monoclinic Rb2LaBiS4 (#10), Bi_La^0 center, relative to the pure elements, supercell of 32 atoms; MACE-MPA-0 (machine-learned potential); formation enthalpy: 4.53 eV
tetragonal Ba2CdH6 (#139); v2-sregTM; calculated maximum gap around the Fermi energy: 1.597 eV; calculated energy separation between the highest filled and lowest empty states: 1.597 eV
NbIrCo4 (F-43m); r2SCAN; lattice parameter a: 6.673 Å
BaSrPtSi (R3m); PET-MAD-S 1.6 (machine-learned potential); volume: 34.8 Å³/atom
orthorhombic BaLaAs (#69); WC; electronic density of states near the Fermi level (within about 0.4 eV): 0.986 states/eV per atom
monoclinic AuO (#15), v_Au^0 center (next to 4 O), simulation box of 32 atoms; r2SCAN; electronic density of states near the Fermi level (within about 0.4 eV): 0.295 states/eV per atom
orthorhombic Ta2Nb6Co (#71); HSE06; volume: 17.0 Å³/atom
Ni8SnAs2 (P-1); HSE06; calculated band gap: 0.00 eV
tetragonal Pd9AgSn2 (#123), v_Sn^0 center, relative to the pure elements, supercell of 24 atoms; PET-OMAD-S (machine-learned potential); formation enthalpy: 3.84 eV
cubic TaMn4Zn (#216), Mn_Zn^0 center, simulation box of 24 atoms; HSE06 (remark: doubtful); electronic density of states near the Fermi level (within about 0.4 eV): 0.500 states/eV per atom; total spin moment ms of the cell: 39.39 μB
rhombohedral Hf5N4 (10-11) (#166), 8.2 Å thick film; PBEsol (remark: doubtful: the cells may differ in a second way, such as a distortion that only some of them made, so their differences needn't come from the stated change); surface energy γ: 2.34 J m-2
CaZrO3 (Cmcm); SevenNet-l3i5 (machine-learned potential) (remark: without LO-TO splitting); highest phonon wavenumber at q = 0 (without LO–TO splitting): 685 cm^-1